First-principles data

Compound, Functional, Remark, Result
Fd-3m Bi2Sn2O7(110) on P3121 Te(10-10), r2SCAN+rVV10 with HSE06 band edges, -, valence offset (film less substrate) -2.21 eV
palladium(001) on sodium chloride (110) (rock salt structure), r2SCAN+rVV10, -, spacing 2.31 Å
P21/c Ba2TiO4(10-1) on Pa-3 SrN2O6(110), r2SCAN+rVV10, -, work of separation 0.77 J/m²; shortest distance across 2.43 Å; interface dipole -1.20 eV
"interface of In0.625Ga0.375P0.4375Sb0.5625 with gallium antimonide, pseudomorphic on GaSb(001)", HSE06 + spin-orbit coupling, -, electron barrier from the first layer into the second 0.357 eV; hole barrier from the first layer into the second -0.266 eV; calculated first layer's gap 0.499 eV; calculated second layer's gap 0.589 eV
orthorhombic yttrium scandate (001)/cubic niobium(110) junction, r2SCAN+rVV10, carriers leaked into the film; this method missed its lab check, electronic permittivity of the film along the normal 4.44
La(111) on CaF2(111) (fluorite structure), r2SCAN+rVV10 with HSE06 band edges, -, electron barrier 2.01 eV
yttrium(10-10)/monolayer tungsten disulfide contact, r2SCAN+rVV10, -, unrelaxed work of separation 1.871 J/m²; spacing 2.005 Å; work function of the contact 3.493 eV; change of vacuum level on adding the sheet 1.008 eV
Pnma PtSi(100) on P213 CoSi(111), r2SCAN+rVV10, -, work of separation 3.90 J/m²; shortest distance across 2.24 Å; contact potential 0.01 eV